Computed values

[transition-state theory on ωB97M-V//r2SCAN+rVV10] amorphous SiO2 surface with an OH density of 4.1 nm⁻², pyridine adsorbed, 1.45 nm² supercell, gas pressure 10 Pa (remark: not checked against measurements; one patch of a glass that a learned potential made; the slab has a lower form): log10 of the equilibrium fractional coverage by the intact molecule, ignoring reactions (250 °C) = -2.3
[transition-state theory on HSE06-D3(BJ)//r2SCAN+rVV10] NH2/NH-terminated amorphous Si3N4 (4.3 NH2/nm², 4.3 NH/nm²), tricarbonyl(trimethylenemethane)ruthenium adsorbed on a full inhibitor layer of HCOOH (bound by HCOOH + NH2* → CHO2* + NH3; 4.3 per nm²), less one molecule per cell,, 1.16 nm² supercell, gas pressure 10 Pa (remark: not checked against measurements; one patch of a glass that a learned potential made; the slab has a lower form; with estimated vibrations): log10 of the equilibrium fractional coverage by the intact molecule, ignoring reactions (250 °C) = -8.1